First-principles data

Crystal & Space group & Method & E$_{form}$ [eV atom⁻¹] \\
\hline
SrHfGeO$_{5}$ & C2/c & DFT-r2SCAN & -3.0 \\
TcAl2 & Immm & DFT-r2SCAN & -0.5 \\
(NH$_{3}$OH)$_{2}$C$_{4}$O$_{4}$N$_{10}$·H$_{2}$O & P2$_{1}$ & r²SCAN+rVV10 & -0.1 \\
BaPd$_{3}$Ag$_{2}$ & P6/mmm & DFT-r2SCAN & -0.4 \\